clean Cu(111), 1-octanethiol adsorbed, surface cell area 1.48 nm²; transition-state theory on optB88-vdW//r2SCAN+rVV10 (remark: not checked against measurements); Arrhenius parameter E$_a$ of molecular desorption at 250 °C 1.43 eV; base-10 logarithm of the rate constant for desorption of the intact molecule in s⁻¹ at 150 °C 2.0; base-10 logarithm of the rate constant for desorption of the intact molecule in s⁻¹ at 250 °C 5.3; base-10 logarithm of the rate constant for desorption of the intact molecule in s⁻¹ at 350 °C 7.5; base-10 logarithm of the rate constant for desorption of the intact molecule in s⁻¹ at 450 °C 9.1
amorphous Al$_2$O$_3$ with 7.2 OH/nm², H2 adsorbed on a full inhibitor layer of iodoethane (bound by EtI + H* → C2H5* + HI; 4.5 per nm²), surface cell area 1.11 nm²; transition-state theory on rev-vdW-DF2//r2SCAN+rVV10 (remark: r2SCAN+rVV10 missed its lab check on layers' densities and losses; one patch of a glass that a learned potential made; the slab has a lower form); Arrhenius parameter E$_a$ of molecular desorption at 250 °C 0.02 eV; base-10 logarithm of the rate constant for desorption of the intact molecule in s⁻¹ at 150 °C 12.9; base-10 logarithm of the rate constant for desorption of the intact molecule in s⁻¹ at 250 °C 13.0; base-10 logarithm of the rate constant for desorption of the intact molecule in s⁻¹ at 350 °C 13.0; base-10 logarithm of the rate constant for desorption of the intact molecule in s⁻¹ at 450 °C 13.0
beta-Si$_3$N$_4$ (0001) with 6.0 OH and 6.0 NH groups per nm², dimethylbis(methylcyclopentadienyl)hafnium adsorbed, surface cell area 1.50 nm²; transition-state theory on r2SCAN+rVV10 (remark: not checked against measurements; the slab has a lower form); Arrhenius parameter E$_a$ of molecular desorption at 250 °C 0.68 eV; log10 of the prefactor of molecular desorption in s⁻¹ at 250 °C 18.0; base-10 logarithm of the rate constant for desorption of the intact molecule in s⁻¹ at 150 °C 9.8; base-10 logarithm of the rate constant for desorption of the intact molecule in s⁻¹ at 250 °C 11.4; base-10 logarithm of the rate constant for desorption of the intact molecule in s⁻¹ at 350 °C 12.4; base-10 logarithm of the rate constant for desorption of the intact molecule in s⁻¹ at 450 °C 13.1
amorphous SiO$_2$ with 4.1 OH/nm², tetrakis(dimethylamido)hafnium adsorbed on a full inhibitor layer of 1,2,4-triazole (bound by triazole + OH* → C2H2N3* + H2O; 3.4 per nm²), less one molecule per cell,, surface cell area 1.45 nm²; transition-state theory on r2SCAN+rVV10 (remark: not checked against measurements; one patch of a glass that a learned potential made; the slab has a lower form; with estimated vibrations); Arrhenius parameter E$_a$ of molecular desorption at 250 °C 1.09 eV; log10 of the prefactor of molecular desorption in s⁻¹ at 250 °C 22.3; base-10 logarithm of the rate constant for desorption of the intact molecule in s⁻¹ at 150 °C 9.3; base-10 logarithm of the rate constant for desorption of the intact molecule in s⁻¹ at 250 °C 11.8
bare TiN(100), MoCl5 adsorbed on a full inhibitor layer of acetic acid (bound by AcOH → C2H3O2* + ½ H2; 5.6 per nm²), 1.78 nm² cell; transition-state theory on optB88-vdW//r2SCAN+rVV10 (remark: not checked against measurements; each molecule is taken to wait as the bound ion; the adsorbed precursor is ionized, so this holds only at about one per cell; with estimated vibrations); Arrhenius parameter E$_a$ of molecular desorption at 400 °C 1.59 eV; base-10 logarithm of the rate constant for desorption of the intact molecule in s⁻¹ at 250 °C 1.5; base-10 logarithm of the rate constant for desorption of the intact molecule in s⁻¹ at 400 °C 5.0; base-10 logarithm of the rate constant for desorption of the intact molecule in s⁻¹ at 550 °C 7.1
amorphous HfO2 with 6.7 OH per nm², bis(ethylcyclopentadienyl)ruthenium adsorbed on a full inhibitor layer of butylphosphonic acid (bound by BuPO3H2 + OH* → PC4H10O3* + H2O; 3.3 per nm²), 1.19 nm² cell; transition-state theory on HSE06-D3(BJ)//r2SCAN+rVV10 (remark: not checked against measurements; one patch of a glass that a learned potential made; with estimated vibrations); Arrhenius parameter E$_a$ of molecular desorption at 250 °C 0.68 eV; base-10 logarithm of the rate constant for desorption of the intact molecule in s⁻¹ at 150 °C 10.2; base-10 logarithm of the rate constant for desorption of the intact molecule in s⁻¹ at 250 °C 11.7; base-10 logarithm of the rate constant for desorption of the intact molecule in s⁻¹ at 350 °C 12.8
clean Mo(110), bis(ethylcyclopentadienyl)ruthenium adsorbed on a full inhibitor layer of acetic acid (bound by AcOH → C2H3O* + O* + ½ H2; 3.9 per nm²), less one molecule per cell,, surface cell area 1.54 nm²; transition-state theory on optB88-vdW//r2SCAN+rVV10 (remark: not checked against measurements; with estimated vibrations); Arrhenius parameter E$_a$ of molecular desorption at 250 °C 1.25 eV; base-10 logarithm of the rate constant for desorption of the intact molecule in s⁻¹ at 150 °C 3.3; base-10 logarithm of the rate constant for desorption of the intact molecule in s⁻¹ at 250 °C 6.2; base-10 logarithm of the rate constant for desorption of the intact molecule in s⁻¹ at 350 °C 8.1
bare Ru(0001), bis(ethylcyclopentadienyl)ruthenium adsorbed on a full inhibitor layer of butylphosphonic acid (bound by BuPO3H2 → PC4H10O3* + ½ H2; 5.7 per nm²), less one molecule per cell,, 1.57 nm² cell; transition-state theory on r2SCAN+rVV10 (remark: not checked against measurements; the reference layer relaxed to a lower form; with estimated vibrations); Arrhenius parameter E$_a$ of molecular desorption at 250 °C 0.59 eV; log10 of the prefactor of molecular desorption in s⁻¹ at 250 °C 18.2; base-10 logarithm of the rate constant for desorption of the intact molecule in s⁻¹ at 150 °C 11.1; base-10 logarithm of the rate constant for desorption of the intact molecule in s⁻¹ at 250 °C 12.5
clean W(110), SiH2I2 adsorbed on a full inhibitor layer of butanethiol (bound by BuSH → C4H9* + S* + ½ H2; 2.7 per nm²), less one molecule per cell,, surface cell area 1.48 nm²; transition-state theory on optB88-vdW//r2SCAN+rVV10 (remark: not checked against measurements; with estimated vibrations); Arrhenius parameter E$_a$ of molecular desorption at 400 °C 2.69 eV; base-10 logarithm of the rate constant for desorption of the intact molecule in s⁻¹ at 250 °C -8.7; base-10 logarithm of the rate constant for desorption of the intact molecule in s⁻¹ at 400 °C -2.9; base-10 logarithm of the rate constant for desorption of the intact molecule in s⁻¹ at 550 °C 0.8